BEEF-vdW gives LuRbO₂ [P6₃/mmc] a conduction-band effective mass of 0.39 m₀.
GGA-PBEsol gives NaCuC2 [P4/mmm] a conduction-band effective mass of 0.33 m₀.
GGA-PBEsol predicts that Ba3Se2Po [P-3m1] has a conduction-band effective mass of 0.38 m₀.
GGA-PBEsol gives TaCu₂LiSe₃S [Cm] a conduction-band effective mass of 0.96 m₀.
r2SCAN+D3(BJ) gives an isolated sheet of titanium dichloride (TiCl₂) [R3m] (3 layers) a conduction-band effective mass of 1.41 m₀.
HSE predicts that YCuOSe [P4/nmm] has a conduction-band effective mass of 0.26 m₀.
r2SCAN+D4 gives chalcopyrite cadmium silicon arsenide [I4̄2d] a conduction-band effective mass of 0.08 m₀.
GGA-PBEsol predicts that ordered Ga₀.₆Al₀.₄As₀.₆Sb₀.₄ [Cm] has a conduction-band effective mass of 0.05 m₀.
rVV10 gives an isolated sheet of SbSeCl [P2₁/m] (1 layer) a conduction-band effective mass of 0.27 m₀.
r2SCAN+rVV10 gives Ga₃In₃SSe₅ [Cm] a conduction-band effective mass of 0.15 m₀.
GGA-PBEsol predicts that LuBiO4 [I41/a] has a conduction-band effective mass of 0.24 m₀.
GGA-PBEsol gives In₂Ag₂GeO₆ [C2/m] a conduction-band effective mass of 0.40 m₀.
LAK gives ordered Pb₂CdSe₂.₅Te₀.₅ [P3̄m1] a conduction-band effective mass of 0.19 m₀.
rMS-RPBEl predicts that Al2Ga4SeS5 [Cm] (remark: doubtful) has a conduction-band effective mass of 0.54 m₀.
HSE gives PtKRbTe₂ [Imm2] a conduction-band effective mass of 0.40 m₀.
PBEsol+D3(BJ) gives a sheet of MgSb2F8 [C2/m] (2 layers) (remark: doubtful) a conduction-band effective mass of 2.90 m₀.
r²SCAN predicts that CoCaLiH₆ [F4̄3m] has a conduction-band effective mass of 0.69 m₀.
r²SCAN predicts that ordered PbCd₃Se₂Te₁.₅S₀.₅ [Fmm2] has a conduction-band effective mass of 0.27 m₀.
r2SCAN+D3(BJ) predicts that V2SeS3N6Cl4 [P1] (remark: doubtful) has a conduction-band effective mass of 4.10 m₀.
SCAN+rVV10 predicts that ordered Mg₀.₂₅Hg₀.₅Zn₀.₂₅Se [I4̄2m] has a conduction-band effective mass of 0.07 m₀.
mBJ gives melilite-type barium magnesium disilicate a conduction-band effective mass of 0.57 m₀.
LDA gives Ba2SiTeS3 [Cc] a conduction-band effective mass of 0.98 m₀.
r²SCAN gives HgN₂ [C2/m] a conduction-band effective mass of 0.22 m₀.
HSE06+D3 predicts that ZrSnBr₆ [C2/m] (remark: doubtful) has a conduction-band effective mass of 1.02 m₀.
optB88-vdW gives KN3 [R-3m] a conduction-band effective mass of 1.26 m₀.
GGA-PBEsol gives Mn2SnF6 [P-31m] a conduction-band effective mass of 0.62 m₀.
LAK gives a sheet of HfTeSe4 [P2/m] (1 layer) (remark: doubtful) a conduction-band effective mass of 0.17 m₀.
LDA gives In₂NaI₃ [Immm] a conduction-band effective mass of 0.33 m₀.
LDA gives a sheet of NbSe2Cl2 [P-1] (1 layer) a conduction-band effective mass of 1.42 m₀.
rVV10 gives ScTeI [Pmmn] (remark: doubtful) a conduction-band effective mass of 0.85 m₀.
HISS predicts that a sheet of MoO2Cl2 [Cc] (1 layer) has a conduction-band effective mass of 0.86 m₀.
BEEF-vdW predicts that spinel ZnGa2O4 [Fd-3m] has a conduction-band effective mass of 0.23 m₀.